| Compound | Symmetry | System | Method | Remark | Result |
|---|---|---|---|---|---|
| ordered Sc<sub>0.625</sub>In<sub>0.375</sub>N | Pmmm, no. 47 | - | r²SCAN | - | lattice constant a 3.225 Å; lattice constant b 6.430 Å; lattice constant c 9.164 Å |
| BiAuSr<sub>2</sub> | P4/mmm, no. 123 | - | r²SCAN | - | lattice constant a 5.593 Å; lattice constant c 4.047 Å |
| LaPtAuSi2 | P4/nmm | (100) surface, 12.9 Å film | HSE | - | work function 4.13 eV |
| Ti2PdS6 | P-1 | sheet, 1 layer | rVV10 | - | cleavage energy 0.44 J/m2 |
| La2Cu3Si | P63/mmc | (10-10) surface, 4.8 Å film | GGA-PBEsol | - | surface energy 1.12 J/m2 |
| GaFe<sub>3</sub> | Pm-3n, no. 223 | Mn<sub>Fe</sub>, site fraction 1/24 | r²SCAN | - | lattice constant a 4.630 Å; mean distance from the doped site to its 14 nearest neighbours 2.704 Å; change in volume per atom 0.627 % |
| D019 Ir<sub>3</sub>W(0001) surface | - | film thickness 6.6 Å | PET-OMAD-S (machine-learned potential) | - | surface energy 2.84 J/m2 |
| orthorhombic CuSrO<sub>2</sub> | - | Na<sub>Sr</sub>, site fraction 1/8 | HSE | doubtful: it includes the strain energy of another functional's geometry | substitution energy 2.96 eV |
| Ti<sub>2</sub>HfTe<sub>6</sub> | P-31m, no. 162 | atomically thin sheet, 2L | HISS | - | density of states within about 0.2 eV of the Fermi level 0.207 states/eV per atom |
| Rb4Sn2Te9I | P1 | far pair | HSE | doubtful: it includes the strain energy of another functional's geometry | interaction energy of the pair (negative for attraction) -0.620 eV |
| Zr<sub>5</sub>Te<sub>6</sub> | P-3m1, no. 164 | P<sub>Te</sub> (site 3 of 3), site fraction 1/18 | HISS | - | density of states within about 0.4 eV of the Fermi level 0.350 states/eV per atom |
| CuGaSiO₄ | #24 | - | HSE | - | computed widest gap near the Fermi level 2.155 eV; computed gap between filled and empty levels 2.155 eV |